Calculated properties

| Crystal | Space group | Case | Method | Average κ_L at room temperature (MLIP, BTE) [W m-1 K-1] | κ_L along the highest-κ_L direction (BTE, MLIP, 300 K) [W m-1 K-1] | Smallest eigenvalue of κ_lat (ML potential, phonon BTE, T = 300 K) [W m-1 K-1] | max/min LTC anisotropy at room temperature (MLIP-BTE) | MLIP-BTE average κ_lat at room temperature with no isotope scattering [W m-1 K-1] | Average phonon linewidth-to-frequency ratio at room temperature from the Boltzmann transport equation with a machine-learned interatomic potential [%] |
|---|---|---|---|---|---|---|---|---|---|
| delafossite CuRhO2 | - | temperature: 300, grain: 20 | Boltzmann equation in PET-MAD, on a structure that the potential relaxed and DFT didn't | 50.04 | 51.76 | 49.19 | 1.05 | 51.13 | 2.1 |
| orthorhombic Li2GeSeS2 | Cmc21 | temperature: 300 | Boltzmann equation in PET-MAD, on a structure that the potential relaxed and DFT didn't | 7.01 | 11.88 | 3.68 | 3.23 | 7.18 | 2.0 |